Simulation summary

LaSI (space group R-3m) by r²SCAN+rVV10 → theoretical bandgap 2.80 eV
Be4In5Ir3S16 (space group P-1) by r²SCANh → theoretical bandgap 2.25 eV
NaBe13 (space group Fm-3c) by r²SCAN+rVV10 → theoretical bandgap 0.00 eV
Rb3CuCl5 (space group P-1) by r²SCAN+rVV10 → theoretical bandgap 0.64 eV
SrNH (space group Pnma), start: HSE06 by GW (G₀W₀@HSE06) → theoretical bandgap 4.00 eV
CsInBiSb (space group Pc) by HSE → theoretical bandgap 1.00 eV
RbSc3O5 (space group P-6m2) by HSE → theoretical bandgap 4.66 eV
LaCo4Ni (space group Cmmm) by r²SCAN → theoretical bandgap 0.00 eV
MgIn2Se4 (space group I-4) by HSE → theoretical bandgap 2.30 eV
defect chalcopyrite ZnGa2S4 by DD-r²SCANH with spin-orbit coupling → theoretical bandgap 4.10 eV
MgNiF6 (space group R-3) by r²SCAN+U → theoretical bandgap 2.48 eV
Li3ScO3 (space group Pm-3m) by GW (G₀W₀@r²SCAN) → theoretical bandgap 4.10 eV